Computed values

gaseous PHF, name: fluorohydridophosphorus
functional: ωB97M-V without VV10//ωB97X-D3(BJ)
net dipole moment: 1.09 D

gaseous SiCl3(NEtMe)
functional: PBE0-D3(BJ)
permanent electric dipole moment: 2.71 D
energy of the highest occupied molecular orbital: -7.15 eV
calculated E_gap (HOMO-LUMO): 6.84 eV
ZPE: 307.8 kJ/mol
entropy at 298 K and standard pressure: 444 J/(mol K)
harmonic wavenumber of the most intense infrared absorption: 582 1/cm

gaseous NbF4(OtBu)
functional: PBE0-D3(BJ)
permanent electric dipole moment: 5.04 D
energy of the highest occupied molecular orbital: -9.68 eV
calculated E_gap (HOMO-LUMO): 7.36 eV
ZPE: 353.9 kJ/mol
entropy at 298 K and standard pressure: 481 J/(mol K)
harmonic wavenumber of the most intense infrared absorption: 1049 1/cm

gaseous SiBr(NMe2)3, name: bromotris(dimethylamino)silane
functional: ωB97M-V without VV10//ωB97X-D3(BJ)
net dipole moment: 2.56 D

gaseous Ti((CH3)3CNH)Cl3
functional: ωB97X-D3(BJ)
net dipole moment: 4.30 D

gaseous VO2(OH), name: hydroxodioxovanadium
functional: ωB97M-V without VV10//ωB97X-D3(BJ)
net dipole moment: 3.18 D

gaseous Hf(NMe2)4(thf), thf: tetrahydrofuran
functional: PBE0-D3(BJ)
permanent electric dipole moment: 3.84 D
energy of the highest occupied molecular orbital: -5.17 eV
calculated E_gap (HOMO-LUMO): 4.81 eV
ZPE: 1165.9 kJ/mol
entropy at 298 K and standard pressure: 735 J/(mol K)
harmonic wavenumber of the most intense infrared absorption: 2943 1/cm

gaseous Ti(NMe2)4(NH2Me)
functional: PBE0-D3(BJ)
permanent electric dipole moment: 3.25 D
energy of the highest occupied molecular orbital: -5.15 eV
calculated E_gap (HOMO-LUMO): 4.70 eV
ZPE: 1032.2 kJ/mol
entropy at 298 K and standard pressure: 677 J/(mol K)
harmonic wavenumber of the most intense infrared absorption: 2951 1/cm